We ran r2SCAN meta-GGA on aluminum impurity at the CSL Σ9 (221)[1-10] symmetric tilt boundary in fcc rhodium (on a Rh site at a distance of 1.7 Å from the grain boundary plane, 1 solute atom per 0.87 nm² of boundary) (remark: this method missed its lab check) and found that its segregation energy ΔE_seg from a bulk Rh substitutional site (negative if bound) is 0.03 eV.